Simulation summary

Crystal	Case	Functional	Remark	Result
the reaction SiH2OH* → SiHOH* + H* on Si-terminated tetragonal MoSi2(112)	-	optB88-vdW//rev-vdW-DF2	the same calculation in rev-vdW-DF2 missed its lab check; the barrier may be too low, as DFT didn't follow the whole path	E<sub>a</sub> from the adsorbed reactant 0.70 eV
[Pd(CH<sub>3</sub>N<sub>5</sub>)(OH)(H<sub>2</sub>O)<sub>2</sub>]⁺(aq)	square planar, singlet, ligand bound by 1 ring N, protonated at ring N; ligand, in any protonation state: 5-aminotetrazolate	ωB97M-V/SMD//B3LYP-D4 with 12 explicit outer waters	-	total intrinsic atomic orbital (IAO) charge on the outer waters 0.26 e